DFT results

Crystal	System	Method	Remark	Result
monoclinic Ga2O3	nearest-neighbor N(O)–H(i) pair, O site surrounded by 3 Ga atoms averaging 1.87 Å away, m_tot(q = +2) = 0 μB, m_tot(q = +1) = 1 μB, q = +1 not in its ground-state configuration	HISS	a lower electronic state was found; one charge is never the lowest (negative U); the pair isn't bound at some charges; the host also self-traps holes; such barriers missed their lab check, and real ones can be far lower	classical hole-capture energy barrier from the crossing of the configuration-coordinate curves, initial charge +1 0.21 eV
the reactant complex of the gas-phase protolysis TaBr2F3 + HF → TaBrF4 + HBr	singlet	r²SCAN-D4//ωB97X-D3(BJ)	not checked against measurements	H(298 K) − ΣH(free reactants, 298 K) -38.0 kJ mol⁻¹
aqueous Si–N bond cleavage in Si(NH2)2(OH)-NH2 (Si3N4 cluster model) by H2O with the assistance of NH3	1 M etchant, +3 explicit H2O, direct reaction, no adduct formed	ωB97M-V/SMD//B3LYP-D4	this method missed its lab check	ΔEel(separated reactants → reactant complex) -45.4 kJ mol⁻¹; relative electronic energy of the TS (Si-O formation, Si-N cleavage, one H transfer) vs. separated reactants -4.3 kJ mol⁻¹; Eel(product complex) − Eel(separated reactants) -90.6 kJ mol⁻¹
wurtzite AlN	nearest-neighbor Mg(Al)–H(i) pair, spin-polarized, total moment 0 μB at charge state 0 and 1 μB at charge state -1, not the lowest-energy structure but a metastable one at charge state -1	DD-r²SCAN	one charge is never the lowest (negative U)	mass-weighted lattice relaxation ΔQ between the 0 and -1 charge states 1.61 amu^½ Å; peak atomic displacement for the 0/-1 charge-state pair 0.77 Å